DFT results

r2SCAN run on H/Si(111) (initially one H atop each surface Si) with 3.5 × 10¹⁴ cm⁻² of added HF, recoil ejection of SiF3 from the surface, kick along the outward normal to the group SiF3 as a whole, which has 1 Si-Si bond to the surface and whose Si lies 0.93 Å below the highest atom, 1.15 nm² cell at 0 K (remark: Bader's method divides the host's own bonds unreliably) finished: Bader charge of the kicked Si (before the kick) = 2.10 e, mean Bader charge of the Si bonded to it (before the kick) = 0.20 e